We ran r²SCAN-D4//PBE0-D3(BJ) on the gas-phase reaction W(OtBu)6 → W(OH)(OtBu)5 + Me2C=CH2 (remark: not checked against measurements) and found that its reaction enthalpy at 298 K is 55.8 kJ/mol.